Calculated properties

* wurtzite GaN in P63mc, As on Ga's site, charge +2: DFT-r2SCAN (remark: such values missed their lab check, which had only other elements) Ga 2p core-electron binding energy shift ΔCEBE referenced to defect-free bulk (initial-state model, mean of 12 atoms at a distance of 3.2 Å from the defect centre) 0.96 eV
* zinc-blende GaAs in F-43m, P on Ga's site, charge 0: DFT-r2SCAN (remark: such values missed their lab check, which had only other elements; metastable, as the same atoms form a lower defect; one k-point can split like atoms by about 0.3 eV) Ga 2p core-electron binding energy shift ΔCEBE referenced to defect-free bulk (initial-state model, mean of 3 atoms at a distance of 3.6 Å from the defect centre) -0.02 eV, Ga 2p core-electron binding energy shift ΔCEBE referenced to defect-free bulk (initial-state model, mean of 3 atoms at a distance of 4.1 Å from the defect centre) 0.14 eV, Ga 2p core-electron binding energy shift ΔCEBE referenced to defect-free bulk (initial-state model, mean of 3 atoms at a distance of 4.5 Å from the defect centre) -0.24 eV